[HSE06 hybrid DFT] MgGeI4 (space group C2/m): theoretical energy band gap = 2.95 eV
[GW (G0W0 from r²SCAN)] Pd3Na2O4 (space group Immm, no. 71): theoretical energy band gap = 1.47 eV